When Sb2S3 (space group R-3m) (+1.2% biaxial strain in the (0001) plane) is calculated with PET-OMat-S+D3(BJ) (machine-learned potential) (remark: without LO-TO splitting), the highest zone-center phonon is 275 cm⁻¹. When ScInAl2O6 (space group P-3m1) is calculated with r2SCAN (remark: without LO-TO splitting), the highest zone-center phonon is 795 cm⁻¹.